DFT results

Crystal & Space group & Theory & Result \\
\hline
CrSc$_2$K$_3$Se$_6$ & #12 & r2SCAN+rVV10 & potassium 3p occupation number per atom 6.0; barycentre of the filled part of the K 3p band referenced to the valence band edge E$_v$ -13.79 eV; scandium 3d occupation number per atom 1.6; chromium 3d occupation number per atom 4.7; barycentre of the filled part of the Cr 3d band referenced to the valence band edge E$_v$ -1.95 eV; selenium 4p occupation number per atom 4.9 \\
CsSO3F & P21/c & r2SCAN & cesium 5p occupation number per atom 6.0; barycentre of the filled part of the Cs 5p band referenced to the valence band edge E$_v$ -5.30 eV; sulfur 3p occupation number per atom 1.3; barycentre of the filled part of the S 3p band referenced to the valence band edge E$_v$ -5.80 eV; oxygen 2p occupation number per atom 4.9; barycentre of the filled part of the O 2p band referenced to the valence band edge E$_v$ -2.45 eV \\
Cs2SnAs & Pbcm & r2SCAN+rVV10 & cesium 5p occupation number per atom 5.9; centre of gravity of the occupied Cs 5p states with respect to the Fermi energy -10.61 eV; tin 5s occupation number per atom 1.6; centre of gravity of the occupied Sn 5s states with respect to the Fermi energy -7.04 eV; tin 5p occupation number per atom 2.7; arsenic 4s occupation number per atom 1.7 \\
ilmenite BiAgO$_3$ & - & r2SCAN & oxygen 2p occupation number per atom 4.9; centre of gravity of the occupied O 2p states with respect to the Fermi energy -3.06 eV \\
BaFe2(PO4)2 & P1 & r2SCAN+U & oxygen 2p occupation number per atom 5.1; barycentre of the filled part of the O 2p band referenced to the valence band edge E$_v$ -4.37 eV \\
Sr2Pt3Zn4 & Cmce & r2SCAN & platinum 5d occupation number per atom 9.4; centre of gravity of the occupied Pt 5d states with respect to the Fermi energy -3.17 eV; zinc 3d occupation number per atom 10; centre of gravity of the occupied Zn 3d states with respect to the Fermi energy -7.38 eV \\
Ag(NH$_3$)$_2$F·2NH$_3$ & #52 & r2SCAN+rVV10 & fluorine 2p occupation number per atom 5.7; barycentre of the filled part of the F 2p band referenced to the valence band edge E$_v$ -2.83 eV \\
IrRuZrHf & #216 & r2SCAN & iridium 5d occupation number per atom 7.9; centre of gravity of the occupied Ir 5d states with respect to the Fermi energy -3.90 eV \\